First-principles data

ScTi₃C₃N (P4/nmm), (001) surface plane
functional: DFT (r2SCAN)
γ_surf: 1.22 J/m^2

Sr₄Ga₆O₁₂(O₂) (R3), (3-1-21) surface plane
functional: DFT (r2SCAN)
γ_surf: 1.08 J/m^2

Hf₆Rh₇As₃Te₄ (R3), (21-34) surface plane
functional: DFT (r2SCAN)
remark: may be polar
γ_surf: 1.40 J/m^2

NbGe2 (P6222), (10-11) surface
functional: r2SCAN+rVV10
γ_surf: 1.74 J/m^2

MgCdS₂ (Pna2₁), (210) surface plane
functional: DFT (r2SCAN)
γ_surf: 0.53 J/m^2

Ru8Cu (P-3m1), (0001) surface
functional: DFT (r2SCAN)
γ_surf: 1.60 J/m^2

Ti₂VW (Fm-3m), (110) surface plane
functional: r2SCAN+rVV10
γ_surf: 2.53 J/m^2

Zr2GeSeS4 (P3m1), (10-14) surface
functional: DFT (r2SCAN)
remark: may be polar
γ_surf: 0.51 J/m^2

Li₄SrSi₂S₂ (P-3m1), (01-12) surface plane
functional: DFT (r2SCAN)
remark: may be polar
γ_surf: 0.64 J/m^2

Cs₂K₂PdTe₂Cl₂ (Pbam), (010) surface plane
functional: r2SCAN+rVV10
γ_surf: 0.39 J/m^2

La3NiBi (Pnma), (103) surface, no spin
functional: DFT (r2SCAN)
γ_surf: 0.81 J/m^2

SrY₂Ge₄O₁₂ (P4/nbm), (310) surface plane
functional: DFT (r2SCAN)
γ_surf: 1.20 J/m^2

TbCrSi (P-62m), (10-10) surface plane
functional: DFT (r2SCAN)
γ_surf: 1.60 J/m^2

Sr3Cu2Ge3 (Cmcm), (130) surface
functional: DFT (r2SCAN)
γ_surf: 0.72 J/m^2

YHfAu₅ (P4/nmm), (112) surface plane
functional: DFT (r2SCAN)
remark: perhaps lowered by a distortion
γ_surf: 1.14 J/m^2

Na₂Si₂Se₅ (Cmcm), (111) surface plane
functional: r2SCAN+rVV10
γ_surf: 0.24 J/m^2

ZnGa2SnN4 (Pmn21), (110) surface
functional: r2SCAN+rVV10
γ_surf: 1.77 J/m^2

Ti₄Mn₂CoSn (R-3m), (0001) surface plane
functional: DFT (r2SCAN)
γ_surf: 1.69 J/m^2

La₃₁YCTe₂₃ (P1), (100) surface plane
functional: r2SCAN+rVV10
γ_surf: 0.97 J/m^2

NiAlBO₄ (Pnma), (112) surface plane
functional: r2SCAN+U
γ_surf: 1.59 J/m^2

Cr₅B₃ (I4/mcm), (114) surface plane, spin-restricted
functional: DFT (r2SCAN)
γ_surf: 3.71 J/m^2

YCdAsSe (P3m1), (01-13) surface plane
functional: r2SCAN+rVV10
γ_surf: 0.71 J/m^2

LaPd₄B (Pnma), (015) surface plane
functional: DFT (r2SCAN)
γ_surf: 1.43 J/m^2

Fe₄GaB₄ (Immm), (010) surface plane
functional: DFT (r2SCAN)
γ_surf: 1.52 J/m^2

Mg₄Si₇O₁₈ (Cccm), (111) surface plane
functional: DFT (r2SCAN)
γ_surf: 1.31 J/m^2

Sr₂BiTaO₆ (P2₁/c), (100) surface plane
functional: DFT (r2SCAN)
γ_surf: 0.72 J/m^2

ReSiB (I4mm), (102) surface
functional: DFT (r2SCAN)
γ_surf: 2.61 J/m^2

Mn₃Co₄Si (I4/mmm), (100) surface plane
functional: DFT (r2SCAN)
γ_surf: 2.40 J/m^2

Sc3C2 (Fddd), (001) surface
functional: DFT (r2SCAN)
γ_surf: 1.49 J/m^2

Ba₃CaLa₂Fe₆O₁₆ (P4mm), (102) surface plane
functional: r2SCAN+U
remark: may be polar
γ_surf: 1.27 J/m^2

Zr₄W₃Mo₃Re₂ (C2/m), (11-1) surface plane
functional: DFT (r2SCAN)
γ_surf: 3.06 J/m^2

Ti₈Ge₁₅RuO₄₈ (P1), (1-10) surface plane
functional: DFT (r2SCAN)
γ_surf: 0.70 J/m^2